First-principles data

compound	method	compression modulus [GPa]	observed
Ag	optB88-vdW	98	bulk modulus = 101 GPa (fcc, 298 K)